r2SCAN+D3(BJ)-ATM+SOC predicts that the (100) facet of Th<sub>2</sub>Pd<sub>2</sub>In (P4/mbm) (film thickness 3.9 Å) has a calculated electronic band gap of 0.00 eV. DFT-HSE06 predicts that a (110) film of Bi3SbS6 (about 8 Å thick (on the ordered crystal's own axes), with Se for the outermost S) has a calculated electronic band gap of 1.20 eV. MS-PBEl predicts that the (110) surface of ZrIrCoZn (F-43m) (6.5 Å film) has a calculated electronic band gap of 0.00 eV. DFT-HSE06 gives the (100) facet of Cd<sub>2</sub>HgS<sub>3</sub> (Cmc2<sub>1</sub>) (film thickness 12.4 Å) a calculated electronic band gap of 2.15 eV. DFT-HSE06 gives the (001) facet of V<sub>4</sub>Rh (C2/m) (film thickness 13.1 Å) a calculated electronic band gap of 0.00 eV. DFT-HSE06 predicts that the (110) facet of Y<sub>5</sub>ScCu<sub>4</sub> (P4/mmm) (film thickness 4.8 Å) has a calculated electronic band gap of 0.00 eV. HSE06+D3 predicts that YAsS4 (P-1) has a calculated electronic band gap of 2.59 eV. DFT-HSE06 predicts that the (001) surface of RhPt3In (Cmcm) (7.9 Å film) has a calculated electronic band gap of 0.00 eV. WC predicts that the (100) facet of Mn<sub>3</sub>Al<sub>2</sub>B<sub>2</sub> (Cmmm) (film thickness 7.1 Å) has a calculated electronic band gap of 0.00 eV. r2SCAN+rVV10 predicts that YAl<sub>2</sub>InN<sub>4</sub> (P2/m) has a calculated electronic band gap of 1.98 eV. DFT-HSE06 gives the (010) facet of Ag<sub>4</sub>SiSe<sub>4</sub> (Cm) (film thickness 13.2 Å) a calculated electronic band gap of 0.49 eV. DFT-PBEsol gives BaCaTi<sub>2</sub>O<sub>6</sub> (Pmm2) a calculated electronic band gap of 2.16 eV.